With r2SCAN, we obtain for Ca20Si8O33(CO3)3 (P1) a ΔEf of -3.11 eV/atom.
Calculations on the (111) surface plane of InBr (Cmcm) with r2SCAN+rVV10 yield an E_surf of 0.21 J/m^2.